amorphous indium gallium oxide with an atomic In:Ga ratio of 2:1, O atom (bonded to 3 In and 1 Ga; 2.58 Å from the defect) at an O vacancy holding two H (charge 0; as two H on metals; the missing O was bonded to 3 In and 1 Ga; nearest metals Ga at 1.9 Å, In at 2.2 Å, In at 2.3 Å, In at 2.5 Å and In at 3.4 Å) / DFT-r2SCAN (remark: not checked against measurements; a learned potential made the glass; with the core hole its sign may differ) / O 1s BE shift (initial state only) vs. mean O BE of the defect-free film 0.43 eV / defect-induced initial-state shift in the O 1s binding energy of the same atom 0.04 eV
bare silicon (001) surface with a 2×1 reconstruction, band of the symmetric Si-H stretch of SiH2 bonded to Si (one mode per cell) at the reacting site after the step Si2H6(g) → Si2H5* + H* (at the two atoms of one dimer (bare Si and bare Ge)), 2.4 nm² surface cell / rev-vdW-DF2 (remark: the product may have lower forms) / mean internuclear distance r of the bonds taking part in the stretch 1.496 Å
a-In–Ga–Zn–O with cation ratio In:Ga:Zn = 5:1:6, In atom (neighbours O at 2.09, 2.24, 2.26, 2.31 and 2.36 Å; nearest metal In at 3.26 Å; 2.0 Å from the defect) with the most spin in its sphere at an O vacancy (charge +1; the missing O was bonded to 2 In and 2 Zn; nearest metals In at 2.0 Å, Zn at 2.0 Å, In at 2.5 Å, Zn at 2.7 Å and Zn at 3.1 Å) / LAK on r²SCAN geometries (remark: a learned potential made the glass; it may ionize in a larger cell; this form is never the stable one in HSE06) / spin-up minus spin-down s-electron count in the atomic PAW sphere 0.105 electrons / p spin population ρp inside the atom's PAW sphere 0.049 electrons / d-orbital spin population in the atom's PAW sphere 0.001 electrons
the gas-phase reaction Ag(iPrCp) → Ag + iPrCp / r²SCAN-D4//PBE0-D3(BJ) (remark: not checked against measurements) / ΔH_diss(298 K) of the bond 137.9 kJ/mol
Si3Ge (P-4m2) at a substitutional As doping level of 1.5×10²¹/cm³ (4.17% of Si positions), ordered alloy, periodic array of neutral dopants, site beside 2 Si and 2 Ge, at the undoped r2SCAN lattice, site symmetry mm2, no spin-orbit coupling / HSE06 on r²SCAN geometries (remark: this method missed its lab check; another form is close in energy, and other methods may prefer it) / optical effective mass along the c axis (undoped host, rigid bands, same electron concentration) 0.470 m0 / in-plane (⊥ c) electron optical mass for the rigid-band host at equal carrier concentration 0.435 m0
CH3C(CH2)OH adsorbed on Al/Rh-terminated RhAl(110) / detailed balance with unit sticking on rev-vdW-DF2 (remark: this method missed its lab check on binding energies) / log10 of the rate constant for desorption in s⁻¹ at 200 °C 6.6 / log10 of the rate constant for desorption in s⁻¹ at 300 °C 8.5 / log10 of the rate constant for desorption in s⁻¹ at 400 °C 9.9
loss of one O atom from adsorbed RuO2 to the Ru(0001) surface, leaving RuO* and O*, at a CO precoverage of 3.9 per nm², supercell area of 1.02 nm² / RPBE//rev-vdW-DF2 (remark: any barrier to entering the layer is left out) / apparent activation energy relative to the gas-phase reactant -2.62 eV
gaseous GaH3(SMe2), name: (dimethyl sulfide)trihydridogallium / r²SCAN-D4//ωB97X-D3(BJ) (remark: not checked against measurements) / vertical ionization energy 9.40 eV
Mo_1 on monolayer MoTe2 / r²SCAN+rVV10 (remark: the adatom is metastable, as it's lower once it enters or rearranges the surface; functionals disagree on its spin) / nearest-neighbour distance to Te at the preferred adsorption site 2.86 Å / elevation above the unadsorbed surface's outermost atom at the energetically lowest site 1.96 Å / Bader charge at the preferred adsorption site 0.36 e / absolute value of the Hirshfeld-projected spin moment on the adatom, most stable site 4.61 μ_B
amorphous InGaZnO4 generated with a cooling rate of 3 K/ps, Zn atom (neighbours O at 1.89, 1.98 and 2.00 Å; nearest metal Ga at 2.78 Å; 2.04 Å from the defect) at an O vacancy (charge +1; the missing O was bonded to 1 Ga and 2 Zn; nearest metals Ga at 1.5 Å, Zn at 2.0 Å, Zn at 2.0 Å, Ga at 2.9 Å and Ga at 3.0 Å) / HSE06 on r²SCAN geometries (remark: a learned potential made the glass; this form is never the stable one in HSE06) / spin-up minus spin-down s-electron count in the atomic PAW sphere 0.020 electrons / p spin population ρp inside the atom's PAW sphere 0.030 electrons / d-orbital spin population in the atom's PAW sphere 0.014 electrons
alpha-quartz silicon(IV) oxide (P3_221), (V_O–Sn_Si) defect complex, charge +1, spin 1/2, about C1 symmetry, nucleus: O with 1 Si at 1.60 Å and 1 Sn at 1.93 Å, 1.93 Å from the atom with the most spin / DFT-HSE06 (remark: this charge is never the stable one) / p contribution to the site's PAW-sphere spin magnetisation 0.056 electrons
bare m-HfO2(001) in a rearranged geometry after 1:2 exchange of oxygen for chlorine at 2.8 O sites/nm², 1.05 nm² supercell / r²SCAN+rVV10 (remark: a rebuilt layer, which a real surface needn't reach; from a provisional projection) / average ICOHP of the Cl-Hf bonds for added Cl coordinated to 2 Hf -3.25 eV / average covalent bond order ICOBI between Cl and Hf for newly added Cl bonded to 2 Hf 0.47
5-layer stack of WS2 in AbA CaC BcB AbA BaB stacking, stacking sequence read from the bottom up, capital letters denote anions / rev-vdW-DF2 (remark: not checked against measurements) / computed band gap 1.03 eV
AlN (aluminium nitride), Sb_Al center, neutral, defect concentration 1 × 10²⁰ cm⁻³ / r²SCAN + T-matrix and Boltzmann transport (remark: this method missed its lab check) / average inverse relaxation time for phonon-defect scattering at 2 THz (mass term only) 2.0 ns⁻¹ / average inverse relaxation time for phonon-defect scattering at 3 THz (mass term only) 18 ns⁻¹ / average inverse relaxation time for phonon-defect scattering at 4 THz (mass term only) 170 ns⁻¹ / average inverse relaxation time for phonon-defect scattering at 6 THz (mass term only) 140 ns⁻¹ / average inverse relaxation time for phonon-defect scattering at 8 THz (mass term only) 58 ns⁻¹ / average inverse relaxation time for phonon-defect scattering at 12 THz (mass term only) 70 ns⁻¹
monoclinic gallium sesquioxide, Co_Ga center, 1 × 10²⁰ charge-neutral defects per cm³ on octahedral gallium sites / HSE06 (partly with r²SCAN force constants) + T-matrix and Boltzmann transport (remark: the same calculation in r2SCAN missed its lab check; the longest shear waves are probably too slow) / mean defect scattering rate of 1 THz phonons 0.071 ns⁻¹
amorphous Al2O3 with 7.2 OH per nm², reaction O-H* + MoCl5 → O-MoCl4* + HCl at a full inhibitor layer of aniline (bound by aniline + OH* → C6H6N* + H2O; 4.5 per nm²), 1.11 nm² cell, gas at 10 Pa / transition-state theory on r²SCAN+rVV10 (remark: not checked against measurements; from a constrained structure, not a true saddle; one patch of a glass that a learned potential made; the final products' energy is unknown; the slab has a lower form; with estimated vibrations) / lg(r_net / s⁻¹) per site, competing pathways excluded, T = 250 °C -34.9 / lg(r_net / s⁻¹) per site, competing pathways excluded, T = 400 °C -27.6 / lg(r_net / s⁻¹) per site, competing pathways excluded, T = 550 °C -23.0
rutile germanium(IV) oxide, (V_O–F_O) defect complex, in the lowest-energy configuration along its migration path / DFT-PBEsol (remark: a rival form or path lies close; not checked against measurements) / relaxation volume in charge state +1 with the Fermi level at the valence band maximum -1.0 Å^3 / relaxation volume (charge state +1, electron reservoir at the CBM) 7.2 Å^3
gas-phase ligand exchange via proton transfer PtCl2(CO)2 + CH3CH(CH3)OH → Pt(CH3CH(CH3)O)Cl(CO)2 + HCl / CCSD(T)//ωB97X-D3(BJ) (remark: the same calculation in ωB97M-V missed its lab check on transition metals' reaction enthalpies) / 298 K reaction enthalpy 65.1 kJ/mol
β-trisilicon tetranitride (P6_3/m), Pb_Si center, spin-polarized, total moment 0 μB at charge state 0 and 1 μB at charge state -1 / DFT-r2SCAN (remark: one charge is never the lowest (negative U); such barriers missed their lab check, and real ones can be far lower) / classical electron capture barrier at charge 0 from the configuration coordinate diagram 0.24 eV / Marcus electron-capture barrier, q = 0 0.19 eV / hole capture barrier Eb (classical, CCD, initial charge state q = -1) 1.67 eV / Marcus barrier for hole capture in charge state -1 1.46 eV
Cl atom transfer from adsorbed SiCl3 to the Si-terminated C54-TiSi2(111) surface, leaving SiCl2* / RPBE//rev-vdW-DF2 (remark: not checked against measurements) / reaction energy for separately adsorbed reactants and products 0.08 eV
ZnO in the B4 (wurtzite) structure, biaxially strained (+2%) (0001) film, coherent polarization reversal through the layered hexagonal phase / r²SCAN+rVV10 (remark: this method missed its lab check; real films switch at far lower fields) / intrinsic coercive field for forward switching, from the steepest slope of the energy path 19.0 MV/cm / intrinsic coercive field for backward switching, from the steepest slope of the energy path 19.0 MV/cm
Si at the Σ5 [001] symmetric tilt grain boundary with (310) boundary plane in fcc Cu, substitutional solute on the Cu site, 1.24 atoms nm⁻² / PBEsol + Landauer transport (remark: the same calculation in r2SCAN missed its lab check on pure metals' clean boundaries; may not be converged) / ΔRA relative to the clean boundary 0.033 fΩ m² / RA 0.184 fΩ m² / mean electron reflection probability 17.4 % / Landauer conductance divided by cross-sectional area 0.9482 ×10¹⁵ S/m²
reaction of HF2⁻(aq) with the silicon nitride model cage Si4(NH)6 that breaks the Si–N bond of Si(OH)-NH at one corner (remaining corners terminated with H), reactants plus 3 explicit H2O, etchant conc. 1 M, direct non-adduct route / PBE0-D3(BJ)/SMD//B3LYP-D4 (remark: this method missed its lab check; ωB97M-V's Si-N barriers are far below those from measured etch rates) / Δ‡G at 25 °C (greatest increase from the reactants or any preceding local minimum) 35.8 kJ/mol / lg(k/s⁻¹) per bond from Eyring theory at 25 °C and c(etchant) = 1 mol/L 6.5
Si0.5Ge0.5(100) 2×1 with a single F bonded to each dimer atom, etch step F2(g) → F (on a further Si) + F (on its neighbour Ge and a further Si), with the surface's Ge-Si parted (the first reaction of F2 near the Ge-Ge back bond of (*Ge)GeF3; once the site has reacted with 2 F2), 1.22 nm² supercell / RPBE//r²SCAN+rVV10 (remark: r2SCAN+rVV10 missed its lab check on barriers; another bond may react more easily; one random arrangement of the alloy; the saddle may be that of another motion) / intrinsic barrier from the adsorbed state -0.04 eV / transition-state energy relative to the separated reactants 0.28 eV / barrier height for the reverse reaction 5.16 eV / overall activation barrier (maximum energy increase from any state to a subsequent one) 0.32 eV